adsorbate-free W(110), surface W atom (bonded to 10 W, and to Ti of the adsorbate; level with the adsorbate-free surface's top heavy atom; one of 2 alike) beside the adsorbed product of the step Ti(NMe2)3* → Ti(NMe2)2* + NMe2* (earlier: Ti(NMe2)4 dissociates at its bond to NMe2), at a coverage of 0.88/nm² by PBEsol ΔSCF on r2SCAN+rVV10 geometries (remark: its lab check passed, but had no case like this; the product may have lower forms) => BE(W 4f7/2) relative to the Fermi edge with single-line experimental calibration 30.85 eV, ΔEB(W 4f7/2) relative to the substrate line -0.54 eV